When the (11$\bar{2}$0) surface plane of LuAuSi [P$\bar{6}$m2, No. 187] (slab thickness = 8.5 Å) is calculated with PET-MAD-S 1.6 (machine-learned potential) (remark: doubtful), the surface energy per unit area is 1.49 J/m2. When the (110) surface plane of C49 titanium disilicide (slab thickness = 6.8 Å) is calculated with DFT-HSE06 (remark: doubtful: it includes the strain energy of another functional's geometry), the surface energy per unit area is 2.11 J/m2. We ran BEEF-vdW on the (101) surface plane of PtAu$_{4}$ [I4/m, No. 87] (slab thickness = 10.3 Å) (remark: doubtful: it includes the strain energy of another functional's geometry) and found that its surface energy per unit area is 1.02 J/m2. We ran DFT (LDA) on the (110) surface plane of MoRuAl [I4mm, No. 107] (slab thickness = 4.2 Å) (remark: doubtful: it includes the strain energy of another functional's geometry) and found that its surface energy per unit area is 2.82 J/m2. When the (001) surface of Ni2Al5 [C2/c] (6.6 Å film) is calculated with DFT-HSE06 (remark: doubtful: it includes the strain energy of another functional's geometry), the surface energy per unit area is 1.59 J/m2. When the (110) surface plane of Rb$_{3}$As$_{2}$ [C2/c, No. 15] (slab thickness = 18.9 Å) is calculated with N12 (remark: doubtful: it includes the strain energy of another functional's geometry), the surface energy per unit area is 0.16 J/m2. We ran PET-OMat-S (machine-learned potential) on the (11$\bar{2}$0) surface plane of KLiS [P6$_{3}$/mmc, No. 194] (slab thickness = 4.2 Å) and found that its surface energy per unit area is 0.39 J/m2. We ran rVV10 on the (001) surface plane of TiTaSn [I4/mmm, No. 139] (slab thickness = 14.6 Å) and found that its surface energy per unit area is 0.97 J/m2. We ran DFT-r2SCAN on the (100) surface plane of Ca$_{3}$Ag$_{2}$ [P4/mbm, No. 127] (slab thickness = 12.0 Å) and found that its surface energy per unit area is 0.69 J/m2. We ran DFT-r2SCAN on the (110) surface plane of WSi [P4/nmm, No. 129] (slab thickness = 11.2 Å) and found that its surface energy per unit area is 2.49 J/m2. When the (110) surface plane of AgInSn [F$\bar{4}$3m, No. 216] (slab thickness = 9.3 Å) is calculated with PET-MAD-S 1.6 (machine-learned potential), the surface energy per unit area is 0.59 J/m2. When the (10$\bar{1}$0) surface plane of Sc$_{3}$Pt$_{2}$Ag$_{3}$ [P$\bar{6}$2m, No. 189] (slab thickness = 18.8 Å) is calculated with HSEsol (remark: doubtful: it includes the strain energy of another functional's geometry), the surface energy per unit area is 1.91 J/m2. When the (110) surface plane of ZrAuGa [F$\bar{4}$3m, No. 216] (slab thickness = 4.4 Å) is calculated with r2SCAN+SOC (remark: doubtful: it includes the strain energy of another functional's geometry), the surface energy per unit area is 1.74 J/m2. We ran HISS on the (001) surface plane of LaPtGe$_{2}$ [Cmcm, No. 63] (slab thickness = 8.8 Å) (remark: doubtful: it includes the strain energy of another functional's geometry) and found that its surface energy per unit area is 1.06 J/m2. When the (10$\bar{1}$1) surface plane of Pt$_{2}$Ag [P$\bar{3}$m1, No. 164] (slab thickness = 13.6 Å) is calculated with EAM (force field), the surface energy per unit area is 1.88 J/m2. We ran DFT-r2SCAN on the (101) surface plane of Mg$_{5}$Ag$_{4}$Cu [P4/mmm, No. 123] (slab thickness = 12.6 Å) and found that its surface energy per unit area is 1.14 J/m2.